formula; space group; case; functional; result
Zr5HfC6; C2/m; (10-1) surface, terminated by Zr5HfC6 over Zr5HfC6; r2SCAN; "outer atoms move out from slab middle (C) -0.02 Å; outer atoms move out from slab middle (Zr) -0.08 Å; outer atoms move out from slab middle (Hf) -0.12 Å"
V6O13; Fmmm; (012) surface, terminated by VO over O and VO; r2SCAN; "outer atoms move out from slab middle (V) -0.15 Å; outer atoms move out from slab middle (O) 0.11 Å"
Heusler SnMnNi2; Fm-3m; (111) surface, terminated by half a plane of Mn over Ni; r2SCAN; outer atoms move out from slab middle (Mn) -0.19 Å
ordered Sr0.5Ca0.5Au2; P6/mmm; (0001) surface, terminated by half a plane of Sr over 2 Au; r2SCAN; outer atoms move out from slab middle (Sr) -0.32 Å
Cd2Sn2Sb3As; C2; (100) surface, ending in half a plane of Sb over CdSn; r2SCAN+rVV10; outer atoms move out from slab middle (Sb) 0.11 Å
zeta′-GaAg2; -; (10-10) surface, terminated by Ag over Ga, Ag and GaAg2; r2SCAN; outer atoms move out from slab middle (Ag) -0.13 Å
CrLaGe3; P6_3/mmc; (10-11) surface, terminated by half a plane of Cr over La; r2SCAN; outer atoms move out from slab middle (Cr) -0.34 Å
half-Heusler NiScSb; -; (110) surface, terminated by NiScSb over NiScSb; r2SCAN; "outer atoms move out from slab middle (Sc) -0.09 Å; outer atoms move out from slab middle (Ni) -0.19 Å; outer atoms move out from slab middle (Sb) 0.12 Å"
Zr3SiC; Cmcm; (010) surface, ending in half a plane of Si over 2 Zr; r2SCAN; outer atoms move out from slab middle (Si) -0.31 Å
gamma-Ca2GeO4; -; (110) surface, terminated by GeO over 2 O and O; r2SCAN; "outer atoms move out from slab middle (O) 0.01 Å; outer atoms move out from slab middle (Ge) -0.47 Å"
TlSn2Br5; I4/mcm; (102) surface, ending in Sn over Br; r2SCAN+rVV10; outer atoms move out from slab middle (Sn) -0.53 Å
orthorhombic ZrPbO3; -; (011) surface, terminated by O over O and O; r2SCAN; outer atoms move out from slab middle (O) 0.14 Å